{"compound": "hexagonal SiC (4H, P6₃mc) with 3.0×10²¹ Be atoms/cm³ occupying 6.25% of the C positions", "system": "periodic array of neutral dopants, site beside 4 Si (quasi-cubic), at the undoped r2SCAN lattice, site symmetry 3m, no spin-orbit coupling", "method": "LAK on r2SCAN geometries", "remark": "not checked against measurements; another form is close in energy, and other methods may prefer it", "magnetic moment per dopant atom [μB]": 0.27, "spin magnetic moment at the Be site [μB]": 0.07, "magnetic moment on the neighbours of Be [μB]": 0.06}
{"compound": "heavily doped InGaZnO₄ (R3m) in which 1.4×10²¹ cerium atoms per cm³ replace 11.1% of the zinc atoms", "system": "crystal with Ga and Zn in separate layers, periodic array of neutral dopants, at the undoped r2SCAN lattice, no spin-orbit coupling", "method": "LAK on r2SCAN geometries", "remark": "not checked against measurements", "magnetic moment per dopant atom [μB]": 0.96, "spin magnetic moment at the Ce site [μB]": 0.95, "magnetic moment on the neighbours of Ce [μB]": -0.03}